GGA-PBEsol gives ilmenite-type ZnSnO3 a lattice parameter a of 5.315 Å, a lattice parameter c of 14.04 Å, a ρ_calc of 6.731 g/cm³ and a mean NN distance of 2.033 Å. In experiments on it, a = 5.284, c = 14.091 Å (ilmenite, powder X-ray diffraction).
HSE predicts that Sr2FeCuO4 (C2/m) has a lattice parameter a of 15.37 Å, a cell parameter along the b axis of 3.639 Å, a lattice parameter c of 8.734 Å, a ρ_calc of 4.877 g/cm³, a mean NN distance of 1.967 Å and a conventional unit-cell parameter β of 91.29 deg.